DFT results

## CoNiB2 (Pmn21), (100) surface, 7.4 Å film
r2SCAN+rVV10 results
E_vac − E_F: 5.4 eV

## δ′-LiAl3 (Pm-3m), (111) surface, 11.6 Å film
DFT (PBE) results
E_vac − E_F: 3.9 eV

## CuO (P4₂/mmc), (101)-oriented surface, 7.7 Å thick film
r2SCAN meta-GGA results
E_vac − E_F: 5.5 eV
experimental value: CuO (C2/c): work function = 5.34 eV (photoelectric threshold of semiconductor, surface possibly not fully clean)

## Bi2Te3-type In₂Te₃, free-standing 2D crystal, layer count 2
PBE+D3(BJ) results
E_vac − E_F: 5.2 eV